Formula, Space group, Case, Method, Remark, Result
YRh2B2C, -, "thin film exposing the (100) face, roughly 8 angstroms thick", SG4, -, mean density of states in a window of roughly ±0.2 eV centred on EF 0.355 states/eV per atom
Pt4Ni5, -, "thin film exposing the (100) face, approx. thickness: 8 Å, orientation: {110} (parent cubic basis), substitution: Fe for outermost Ni", hybrid DFT (HSE06), "doubtful: the cells may be in different spin or electronic states, so their differences needn't come from the stated change", mean density of states in a window of roughly ±0.2 eV centred on EF 0.318 states/eV per atom; spin polarisation of the electronic states near the Fermi level -18.72 %; maximum atom-resolved spin moment 3.605 μB
RhAl6Ge2, P-62m, "(10-10) slab, t_film = 11.6 Å", r2SCAN+SOC, -, mean density of states in a window of roughly ±0.2 eV centred on EF 0.284 states/eV per atom
Sr2PdGa3, P-6m2, "(11-20) slab, t_film = 4.3 Å", hybrid DFT (HSE06), doubtful, mean density of states in a window of roughly ±0.2 eV centred on EF 0.389 states/eV per atom
Hf3Ru2Ni, P4/mmm, "(110) slab, t_film = 4.5 Å", hybrid DFT (HSE06), -, mean density of states in a window of roughly ±0.2 eV centred on EF 0.496 states/eV per atom
MoRu6Al5, Immm, "(001) slab, t_film = 19.0 Å", hybrid DFT (HSE06), -, mean density of states in a window of roughly ±0.2 eV centred on EF 0.343 states/eV per atom
AuCu3Al2, I4_1/amd, "(001) slab, t_film = 23.0 Å", r2SCAN+rVV10, doubtful, mean density of states in a window of roughly ±0.2 eV centred on EF 0.244 states/eV per atom
TaWS3Te, Cm, "nanosheet, 1 ML", mBEEF, -, mean density of states in a window of roughly ±0.2 eV centred on EF 0.520 states/eV per atom
Zr2Pt2Ga, C2/c, "(100) surface, 4.4 Å film", r2SCAN+SOC, -, mean density of states in a window of roughly ±0.2 eV centred on EF 0.647 states/eV per atom
TaZn3, P6_3/mmc, "(0001) slab, t_film = 11.1 Å", vdW-DF3-opt1, -, mean density of states in a window of roughly ±0.2 eV centred on EF 0.650 states/eV per atom
Mn2Te3, P6_3/mcm, "(10-11) slab, t_film = 6.1 Å", DFT (PBEsol), -, mean density of states in a window of roughly ±0.2 eV centred on EF 0.331 states/eV per atom; spin polarisation of the electronic states near the Fermi level 68.63 %; maximum atom-resolved spin moment 3.541 μB
BaPd2GaSb, P4/nmm, "(100) surface, 9.3 Å film", DFT (PBEsol), -, mean density of states in a window of roughly ±0.2 eV centred on EF 0.617 states/eV per atom
Y2Rh3Si, P63/mmc, "(10-10) surface, 4.7 Å film", r2SCAN+SOC, -, mean density of states in a window of roughly ±0.2 eV centred on EF 0.811 states/eV per atom
PdNi2, P-3m1, "(10-10) slab, t_film = 9.0 Å", DFT (r2SCAN), -, mean density of states in a window of roughly ±0.2 eV centred on EF 0.913 states/eV per atom; spin polarisation of the electronic states near the Fermi level -64.06 %; maximum atom-resolved spin moment 1.124 μB
BaAg2Al, P63/mmc, "(10-10) surface, 4.0 Å film", DFT (r2SCAN), -, mean density of states in a window of roughly ±0.2 eV centred on EF 0.833 states/eV per atom
La3Ag2Zn, P4/mmm, -, DFT (PBEsol), -, mean density of states in a window of roughly ±0.2 eV centred on EF 1.040 states/eV per atom
Cs2Rh2NiS4, -, "thin film exposing the (110) face, approximately 8 Å thick, indexed in the ordered unit cell, with Te on the outermost S sites", BEEF-vdW, -, mean density of states in a window of roughly ±0.2 eV centred on EF 0.770 states/eV per atom; spin polarisation of the electronic states near the Fermi level 6.88 %; maximum atom-resolved spin moment 0.509 μB
Zr2Al3, -, "thin film exposing the (110) face, approx. thickness: 9 Å, orientation: {210} (parent cubic basis), substitution: Sn for outermost Al", DFT (r2SCAN), -, mean density of states in a window of roughly ±0.2 eV centred on EF 0.696 states/eV per atom
RhZn2Ga, P6_3/mmc, "(11-20) slab, t_film = 10.4 Å", DFT (LDA), -, mean density of states in a window of roughly ±0.2 eV centred on EF 0.426 states/eV per atom
Sr2PdNiAs4, Amm2, "(110) slab, t_film = 7.8 Å", DFT (r2SCAN), -, mean density of states in a window of roughly ±0.2 eV centred on EF 0.472 states/eV per atom
HfZr3Nb, P-1, "(010) slab, t_film = 7.0 Å", DFT (r2SCAN), -, mean density of states in a window of roughly ±0.2 eV centred on EF 1.204 states/eV per atom
V2ZnN, R-3m, "(11-20) slab, t_film = 7.1 Å", DFT (PBEsol), -, mean density of states in a window of roughly ±0.2 eV centred on EF 0.739 states/eV per atom
Ti7Ni3, P6_3mc, "(10-10) slab, t_film = 13.5 Å", hybrid DFT (HSE06), -, mean density of states in a window of roughly ±0.2 eV centred on EF 0.645 states/eV per atom
MgAgCu, P4/nmm, -, hybrid DFT (HSE06), -, mean density of states in a window of roughly ±0.2 eV centred on EF 0.256 states/eV per atom
AuSnAs, -, "thin film exposing the (11-20) face, approximately 8 Å thick, indexed in the unit cell of the ordered structure", hybrid DFT (HSE06), -, mean density of states in a window of roughly ±0.2 eV centred on EF 0.375 states/eV per atom
Ti2Al3, I4/mmm, -, TASK, -, mean density of states in a window of roughly ±0.2 eV centred on EF 0.726 states/eV per atom
ZrV2Ru3, P4/mmm, "(110) slab, t_film = 6.3 Å", DFT (PBEsol), -, mean density of states in a window of roughly ±0.2 eV centred on EF 1.092 states/eV per atom
YFe4Ge2, P42/mnm, "(100) surface, 3.6 Å film", hybrid DFT (HSE06), -, mean density of states in a window of roughly ±0.2 eV centred on EF 0.372 states/eV per atom; spin polarisation of the electronic states near the Fermi level -19.66 %; maximum atom-resolved spin moment 3.027 μB
RhCoPt2, R-3m, "(11-20) surface, 4.0 Å film", HSEsol, -, mean density of states in a window of roughly ±0.2 eV centred on EF 0.353 states/eV per atom; maximum atom-resolved spin moment 2.469 μB
WIr5Al4, P4/mmm, "(110) slab, t_film = 8.2 Å", hybrid DFT (HSE06), doubtful, mean density of states in a window of roughly ±0.2 eV centred on EF 0.418 states/eV per atom
RuRh5Al6, Immm, "(001) surface, 6.3 Å film", HSE03, doubtful, mean density of states in a window of roughly ±0.2 eV centred on EF 0.292 states/eV per atom
Zr4RhGa, I422, "(100) slab, t_film = 16.6 Å", OFR2, -, mean density of states in a window of roughly ±0.2 eV centred on EF 0.996 states/eV per atom